At the HSE06 at r2SCAN's lattice level, C on O's site next to C on Si's site in α-quartz SiO2 (space group P3221) (charge 0, C1 symmetry, local vibrational mode: the 2nd highest of 3) (remark: its lab check passed, but had no case like this) shows a harmonic wavenumber of 1381 cm-1.

At the GGA-PBEsol level, the band of the twist of SiH2 bonded to two Si (mixed with the rock of SiH3 bonded to Si; one mode per cell) at the reacting site after the step Si2H6(g) → Si2H5* + H* (at two bonded surface atoms (bare Si and bare Si)) on otherwise hydrogen-covered silicon (110) face (cell area 1.3 nm²) (remark: the product may have lower forms) shows a harmonic wavenumber of 663 cm-1.